Computed values

At the r2SCAN+rVV10 level, a free-standing (-101) film of 16 cation layers cut from monoclinic (P21/c) Hf0.5Zr0.5O2 (Hf and Zr in alternate planes, bare) (remark: not checked against measurements) shows an effective coordination number (ECN) in cation layer 1 from the surface, top and bottom averaged of 4.9, an effective coordination number (ECN) in cation layer 2 from the surface, top and bottom averaged of 6.8, an effective coordination number (ECN) in cation layer 3 from the surface, top and bottom averaged of 6.7, an effective coordination number (ECN) in cation layer 4 from the surface, top and bottom averaged of 6.8, an effective coordination number (ECN) in cation layer 5 from the surface, top and bottom averaged of 6.8 and an effective coordination number (ECN) in cation layer 6 from the surface, top and bottom averaged of 6.8.
According to r2SCAN+rVV10, a polar o-phase (Pca21) ZrO2 (011) film with 8 layers of metal ions and vacuum on both sides (polar axis along c, 1×2 cell, F⁻ adsorption on the positive face and F-for-O substitution on the negative face, 1 of each per 76 Å² cell) (remark: not checked against measurements; it may have no barrier to the lower form; only metastable) has an ECoN in cation layer 1 (numbered from the positive face of the polarization) of 5.6, an ECoN in cation layer 2 (numbered from the positive face of the polarization) of 6.4, an ECoN in cation layer 3 (numbered from the positive face of the polarization) of 6.6, an ECoN in cation layer 4 (numbered from the positive face of the polarization) of 6.4, an ECoN in cation layer 5 (numbered from the positive face of the polarization) of 6.3 and an ECoN in cation layer 6 (numbered from the positive face of the polarization) of 6.3.
At the r2SCAN+rVV10 level, a polar o-phase (Pca21) HfO2 (100) film with 6 layers of metal ions and vacuum on both sides (P ∥ c, 2 × (O → NH) per face, 25 Å² cell) (remark: not checked against measurements) shows an effective coordination number (ECN) in cation layer 1 from the surface, top and bottom averaged of 5.0, an effective coordination number (ECN) in cation layer 2 from the surface, top and bottom averaged of 6.6 and an effective coordination number (ECN) in cation layer 3 from the surface, top and bottom averaged of 6.7.